DFT results

Crystal	System	Functional	Remark	Result
low-density amorphous structure of InGaZnO$_4$ at 5.24 grams per cubic centimetre	Ga atom (bonded to 4 O; 3.99 Å from the defect) at an O vacancy (charge 0; the missing O was bonded to 1 In, 1 Ga and 1 Zn; nearest metals Ga at 1.5 Å, In at 1.9 Å, Zn at 3.0 Å, Zn at 3.4 Å and Zn at 3.7 Å)	LAK on r2SCAN geometries	such values missed their lab check; a learned potential made the glass; the sign means little, as η is near 1	nuclear quadrupole coupling constant C_Q of ⁷¹Ga -17.8 MHz
Ga$_2$O$_3$ with an amorphous structure	Ga atom (bonded to 5 O; 3.92 Å from the defect) at an O vacancy (charge +2; the missing O was bonded to 3 Ga; nearest metals Ga at 2.1 Å, Ga at 2.4 Å, Ga at 3.0 Å, Ga at 3.2 Å and Ga at 3.5 Å)	DFT (r2SCAN)	such values missed their lab check; a learned potential made the glass; the structure isn't a minimum in HSE06; includes a lasting rearrangement of the glass	nuclear quadrupole coupling constant C_Q of ⁷¹Ga 9.9 MHz; η$_Q$ 0.86